According to r²SCAN, Li$_7$MoTc$_5$O$_{24}$ (Pmn2$_1$) has a density of 3.58 g/cm³, an energy above competing phases of 12 meV/atom and a cohesive energy of 5.02 eV/atom.